Simulation summary

ordered Sc0.5Al0.5N in P4/mmm, no. 123 by PET-MAD-S 1.6 (machine-learned potential) => heat of formation -1.67 eV/atom
AgAuCd2Sb2 in R3m, no. 160 by MACE-MPA-0 (machine-learned potential) => heat of formation -0.06 eV/atom
CdZn3S3Se in R3m by PET-OMAD-S (machine-learned potential) => heat of formation -0.73 eV/atom
ordered Na0.5Li0.5BaPdH3 in P-3m1, no. 164 by MACE-MPA-0 (machine-learned potential) => heat of formation -0.46 eV/atom